Calculated properties

| Compound | Symmetry | System | Method | Remark | Result |
|---|---|---|---|---|---|
| amorphous Ga-Zn oxide (Ga:Zn = 2:1) | - | Ga atom (bonded to 5 O; 3.84 Å from the defect) at interstitial H (charge -1; as H on metal; nearest metals Ga at 1.6 Å, Zn at 2.1 Å, Ga at 2.3 Å, Ga at 2.9 Å and Ga at 3.1 Å) | r2SCAN | such values missed their lab check; a learned potential made the glass; usually not the lowest form at this charge; includes a lasting rearrangement of the glass; the sign means little, as η is near 1 | ⁷¹Ga C_Q 19.2 MHz; EFG asymmetry parameter η 0.93 |
| h-boron nitride | P6<sub>3</sub>/mmc, hexagonal | defect pair of the H interstitial and a B-on-N antisite, at the measured lattice, charge -1, atom: B with 1 H at 1.21 Å and 3 B at 1.56 to 1.60 Å, part of the defect | r2SCAN | - | ground-state q<sub>Bader</sub>(B) 1.08 e; Bader charge difference Δq of B (defective minus pristine crystal) -1.14 e |